{"formula": "Rh3NiAl6", "sg": "P3m1", "case": "(11-20) surface, 6.2 Å film", "xc": "DFT (r2SCAN)", "density of states within about 0.2 eV of the Fermi energy [states/eV per atom]": 0.520}
{"formula": "InGaSe2", "sg": "P3m1", "xc": "vdW-DF-cx", "volume [Å³/atom]": 28}
{"formula": "monoclinic SnPb5Se3Te3", "sg": "No. 8", "case": "neutral Sn on the Te site (site 1 of 3), 36-site supercell, all Δμ = 0 relative to the elemental phases", "xc": "hybrid DFT (HSE06)", "remark": "doubtful: it includes the strain energy of another functional's geometry", "formation energy [eV]": 2.3}
{"formula": "monoclinic PbIr4Ge3", "sg": "No. 6", "xc": "DFT-PBEsol", "volume [Å³/atom]": 17}
{"formula": "rhombohedral Bi2Sr3Se6", "sg": "No. 166", "case": "neutral Se monovacancy (next to 6 Sr), cell size N_atoms = 33", "xc": "vdW-DF-cx", "net magnetic moment of the simulation cell (spin only) [μB]": 0.000, "highest spin moment of any atom [μB]": 0.000}
{"formula": "tetragonal Al2Pt2Ba(100) surface", "sg": "No. 129", "case": "6.6-Å-thick slab", "xc": "rev-vdW-DF2", "remark": "doubtful: it includes the strain energy of another functional's geometry", "γ_surf [J/m^2]": 1.0}
{"formula": "monoclinic RhInBr6", "sg": "No. 5", "case": "freestanding sheet, 2-layer", "xc": "r²SCAN+rVV10", "ionization potential [eV]": 6.8}
{"formula": "rhombohedral GaIn2Sc2N5", "sg": "No. 166", "case": "neutral Sc on the In site, cell size N_atoms = 30", "xc": "MN12-SX", "computed largest energy gap near the Fermi level [eV]": 2.647, "computed E_LUMO − E_HOMO [eV]": 2.647}
{"formula": "monoclinic RhNb(001) surface", "sg": "No. 10", "case": "18.0-Å-thick slab", "xc": "OFR2", "density of states within about 0.2 eV of the Fermi energy [states/eV per atom]": 1.007}
{"formula": "trigonal Cu7Pd2(0001) surface", "sg": "No. 162", "case": "12.5-Å-thick slab", "xc": "SevenNet-0 (machine-learned potential)", "γ_surf [J/m^2]": 1.4}
{"formula": "Co3Cu2Al8", "sg": "Cmmm", "xc": "DFT (r2SCAN)", "a [Å]": 8.011, "b lattice parameter [Å]": 11.37, "c [Å]": 4.024}
{"formula": "monoclinic Ag7Au4Sb(100) surface", "sg": "No. 12", "case": "13.0-Å-thick slab", "xc": "hybrid DFT (HSE06)", "computed E_gap [eV]": 0.0}
{"formula": "monoclinic Sn2Sc8Se3S3", "sg": "No. 12", "xc": "DFT-PBEsol", "shear sound speed (polycrystalline) [km/s]": 3.102, "Debye temperature Θ_D from the average sound velocity [K]": 379.7}
{"formula": "cubic Ni4TiHf", "sg": "No. 216", "case": "Pt-on-Ni substitution, 1 of 16 replaced", "xc": "DFT-PBEsol", "density of states within about 0.4 eV of the Fermi energy [states/eV per atom]": 1.065}
{"formula": "tetragonal Ca4GeSe5", "sg": "No. 79", "xc": "hybrid DFT (HSE06)", "computed E_gap [eV]": 2.9}
{"formula": "cubic Mg2Si", "sg": "No. 225", "case": "In-on-Mg substitution, 1 of 16 replaced", "xc": "PET-OMAD-S (machine-learned potential)", "substitution energy [eV]": 0.8}